DFT results

r²SCAN shifted to the HSE06 gap+SOC predicts that PbH3SBr3 [Cm] has an index of refraction at 589 nm approximately perpendicular to the bc-plane of 2.19, a n_b(589 nm) of 2.26 and a refractive index at 589 nm at 3° to the c axis of 2.33.
DFT-r2SCAN predicts that Na2Ga2SeS2 [C2/m] has an energy above the convex hull of 3 meV per atom, an atomization energy per atom of 3.39 eV per atom and a ρ of 3.50 g/cm^3.
DFT-HSE06 predicts that PaMoO5 [C2/c] has a calculated minimum direct band gap of 1.32 eV.
DFT-r2SCAN predicts that MnNiRuGa [F-43m] has a single-crystal elastic constant C11 of 273 GPa, a single-crystal elastic constant C12 of 154 GPa and a single-crystal elastic constant C44 of 121 GPa.